At the hybrid DFT (HSE06) level, Ti_Pt in free-standing monolayer 1T-PtSe2 (remark: such sites, shapes and spins missed their lab check) shows a net magnetic moment from spin at q = +1 of 1 μ_B, a nearest-neighbour Ti–Se distance in charge state +1 of 2.44 Å, a net atomic charge of Ti from Bader analysis, charge state +1 of 1.74 e, a net magnetic moment from spin at q = 0 of 0.0 μ_B, a nearest-neighbour Ti–Se distance in charge state 0 of 2.48 Å and a net atomic charge of Ti from Bader analysis, charge state 0 of 1.79 e.